At the MACE-MPA-0+D3(BJ) (machine-learned potential) level, Cd3Zn4Se7 in R3m (+2% biaxial strain in the (0001) plane) (remark: without LO-TO splitting) shows a highest zone-center phonon of 224 cm-1.
At the r2SCAN meta-GGA level, Cs$_2$TiF$_6$ in P-3m1, trigonal (with the lattice vectors of Cs$_2$HfF$_6$) (remark: doubtful: two programs disagree under PBEsol) shows a mean distance to the nearest neighbour of 2.182 Å.
At the PET-OMAD-S (machine-learned potential) level, B1 YN (biaxially strained by +1% in the (001) plane) shows an energy relative to the unstrained cell of 3.145 meV/atom and a mean in-plane stress, positive in tension of 3.455 GPa.
According to HSE06 hybrid DFT, CaBiO$_3$ in R3, rhombohedral has a calculated band gap of 3.08 eV.